Task: estimate the DD-PBE0 on HSE06 geometries result for Mn on Ga's site next to Sc on Ga's site in wurtzite GaN (space group P63mc) (charge +2, spin 1, about Cs symmetry, nucleus: Sc with 4 N at 2.04 to 2.14 Å, part of the defect, 3.18 Å from the atom with the most spin) (remark: transition-metal guests' couplings missed their lab check).
Answer: isotropic component of the ⁴⁵Sc hyperfine interaction 8.93 MHz and anisotropic hyperfine constant b of ⁴⁵Sc (A∥ = a + 2b) 0.87 MHz

Task: estimate the DD-PBE0 on HSE06 geometries result for Ti_Hf–Sc_Hf in ordered Hf0.5Zr0.5O2 (space group Pc) (polar orthorhombic phase, Hf and Zr in alternate (001) planes, charge 0, spin 1/2, about C1 symmetry, nucleus: Sc with 7 O at 2.10 to 2.32 Å, part of the defect, 2.16 Å from the atom with the most spin) (remark: transition-metal guests' couplings missed their lab check; a lower, rearranged state exists).
Answer: isotropic component of the ⁴⁵Sc hyperfine interaction -14.0 MHz and anisotropic hyperfine constant b of ⁴⁵Sc (A∥ = a + 2b) 0.28 MHz

Q: What does DD-PBE0 on HSE06 geometries give for Ti_Hf–Sc_Hf in HfO2 (space group Pca2_1) (charge 0, spin 1/2, about C1 symmetry, nucleus: Sc with 7 O at 2.05 to 2.38 Å, part of the defect, 2.38 Å from the atom with the most spin) (remark: transition-metal guests' couplings missed their lab check; a lower, rearranged state exists; the electron may be partly the host's own)?
A: The isotropic component of the ⁴⁵Sc hyperfine interaction is -6.44 MHz and the anisotropic hyperfine constant b of ⁴⁵Sc (A∥ = a + 2b) is 0.80 MHz.

Task: estimate the DD-PBE0 on HSE06 geometries result for V_C–Sc_Si in 4H-SiC (4H polytype, charge 0, spin 1/2, on the hexagonal site of C and the quasi-cubic site of Si, about Cs symmetry, nucleus: Sc with 4 C at 2.13 to 2.91 Å, part of the defect, 2.84 Å from the atom with the most spin) (remark: transition-metal guests' couplings missed their lab check).
Answer: isotropic component of the ⁴⁵Sc hyperfine interaction 7.54 MHz and anisotropic hyperfine constant b of ⁴⁵Sc (A∥ = a + 2b) 13.0 MHz